DFT results

Formula; Symmetry; System; Functional; Remark; Result
NbS2; R3m, #160; layer: kind 1 of 3; HSE; -; calculated E_g (monolayer) 0.69 eV
La3ZnAlS7; P63, #173; Li substituting for Zn (LiZn); HSE; -; "ε(+/−) − E_v 0.50 eV; E_c − ε(+/−) 2.81 eV"
Ba2Ag2NiO2Se2; I4/mmm; (105) surface, ending in half a plane of O over Ag; r²SCAN; -; shift of the outer O atoms toward the vacuum, relative to the slab midplane -0.48 angstrom
Y3IrO6; R-3, #148; Zr substituting for Y (ZrY), growth conditions most conducive to defect formation; r²SCAN with HSE06 band edges; further charges may be stable; formation energy with the Fermi level at midgap 2.11 eV
enargite-type Cu3PSe4; -; Cu vacancy (VCu), position 2a, x/a = 0, y/b = 0.15, z/c = 0; HSE; -; "acceptor ionization energy (0/−) 0.04 eV; E_c − ε(0/−) 1.02 eV"
tetragonal SrZrO3; -; (101)-oriented surface, top layer a half-occupied layer of SrO, then O; r²SCAN; -; "position of filled surface states above the valence band edge 0.45 eV; tensile surface stress τ averaged over in-plane directions -0.5 N/m"
SrGa2S4; Cccm, #66; (023)-oriented surface, top layer a half-occupied layer of Ga2S2, then S; r²SCAN; -; "shift of the outer Ga atoms toward the vacuum, relative to the slab midplane -1.12 angstrom; shift of the outer S atoms toward the vacuum, relative to the slab midplane 0.05 angstrom"
ordered Cd0.5Zn0.5Se; P3m1, #156; (10-12)-oriented surface, top layer a half-occupied layer of Se, then CdSe and, on the other side, top layer a half-occupied layer of Se, then Zn; r²SCAN+rVV10; -; "mean surface energy γ 0.71 J m⁻²; position of filled surface states above the valence band edge 0.54 eV; average of the principal surface stresses (mean of both faces, tension positive) 0.1 N/m"